Computed values

crystal, symmetry, functional, result
monoclinic SnOS, P2/m, "PET-MAD, harmonic, on a structure that the potential relaxed and DFT didn't", "MLIP-predicted lowest ω_opt(Γ) (< 0 if imaginary) -16 cm^-1; ω_max(Γ) (MLIP, no LO-TO splitting) 761 cm^-1; minimum phonon frequency over cell-doubling q-points with a machine-learned interatomic potential (negative values denote imaginary frequencies) -16 cm^-1; largest imaginary phonon frequency from a machine-learning potential (given as negative, 0 if none) -16 cm^-1; maximum phonon frequency (machine-learning potential) 764 cm^-1"
orthorhombic silicon monoselenide (SiSe), Cmcm, "PET-MAD, harmonic, on a structure that the potential relaxed and DFT didn't", "MLIP-predicted lowest ω_opt(Γ) (< 0 if imaginary) 63 cm^-1; ω_max(Γ) (MLIP, no LO-TO splitting) 519 cm^-1; minimum phonon frequency over cell-doubling q-points with a machine-learned interatomic potential (negative values denote imaginary frequencies) -18 cm^-1; largest imaginary phonon frequency from a machine-learning potential (given as negative, 0 if none) -18 cm^-1; maximum phonon frequency (machine-learning potential) 521 cm^-1"
orthorhombic InZn3Si, Amm2, "PET-MAD, harmonic, on a structure that the potential relaxed and DFT didn't", "MLIP-predicted lowest ω_opt(Γ) (< 0 if imaginary) -2 cm^-1; ω_max(Γ) (MLIP, no LO-TO splitting) 507 cm^-1; minimum phonon frequency over cell-doubling q-points with a machine-learned interatomic potential (negative values denote imaginary frequencies) -21 cm^-1; largest imaginary phonon frequency from a machine-learning potential (given as negative, 0 if none) -21 cm^-1; maximum phonon frequency (machine-learning potential) 507 cm^-1"
Ba3O2(O2), C2/m, "PET-MAD, harmonic, on a structure that the potential relaxed and DFT didn't", "MLIP-predicted lowest ω_opt(Γ) (< 0 if imaginary) 28 cm^-1; ω_max(Γ) (MLIP, no LO-TO splitting) 955 cm^-1; minimum phonon frequency over cell-doubling q-points with a machine-learned interatomic potential (negative values denote imaginary frequencies) 26 cm^-1; largest imaginary phonon frequency from a machine-learning potential (given as negative, 0 if none) 0 cm^-1; maximum phonon frequency (machine-learning potential) 962 cm^-1; mean phonon frequency ⟨ω⟩ (MLIP) 208 cm^-1"
trigonal Sn2InAu2Si3, P-3m1, "PET-MAD, harmonic, on a structure that the potential relaxed and DFT didn't", "MLIP-predicted lowest ω_opt(Γ) (< 0 if imaginary) 5 cm^-1; ω_max(Γ) (MLIP, no LO-TO splitting) 506 cm^-1; minimum phonon frequency over cell-doubling q-points with a machine-learned interatomic potential (negative values denote imaginary frequencies) 2 cm^-1; largest imaginary phonon frequency from a machine-learning potential (given as negative, 0 if none) 0 cm^-1; maximum phonon frequency (machine-learning potential) 506 cm^-1; mean phonon frequency ⟨ω⟩ (MLIP) 177 cm^-1"
monoclinic WCu4O5, Cm, "PET-MAD, harmonic, on a structure that the potential relaxed and DFT didn't", "MLIP-predicted lowest ω_opt(Γ) (< 0 if imaginary) 69 cm^-1; ω_max(Γ) (MLIP, no LO-TO splitting) 800 cm^-1; minimum phonon frequency over cell-doubling q-points with a machine-learned interatomic potential (negative values denote imaginary frequencies) 21 cm^-1; largest imaginary phonon frequency from a machine-learning potential (given as negative, 0 if none) 0 cm^-1; maximum phonon frequency (machine-learning potential) 992 cm^-1; mean phonon frequency ⟨ω⟩ (MLIP) 321 cm^-1"
tetragonal PtLa2Ge2, I41md, "a learned potential, harmonic, on a structure that the potential relaxed and DFT didn't", "MLIP-predicted lowest ω_opt(Γ) (< 0 if imaginary) 20 cm^-1; ω_max(Γ) (MLIP, no LO-TO splitting) 243 cm^-1; minimum phonon frequency over cell-doubling q-points with a machine-learned interatomic potential (negative values denote imaginary frequencies) -14 cm^-1; largest imaginary phonon frequency from a machine-learning potential (given as negative, 0 if none) -14 cm^-1; maximum phonon frequency (machine-learning potential) 243 cm^-1"
orthorhombic Ga3BiO6, Cmc21, "PET-MAD, harmonic, on a structure that the potential relaxed and DFT didn't", "MLIP-predicted lowest ω_opt(Γ) (< 0 if imaginary) 49 cm^-1; ω_max(Γ) (MLIP, no LO-TO splitting) 871 cm^-1; minimum phonon frequency over cell-doubling q-points with a machine-learned interatomic potential (negative values denote imaginary frequencies) 26 cm^-1; largest imaginary phonon frequency from a machine-learning potential (given as negative, 0 if none) 0 cm^-1; maximum phonon frequency (machine-learning potential) 877 cm^-1; mean phonon frequency ⟨ω⟩ (MLIP) 355 cm^-1"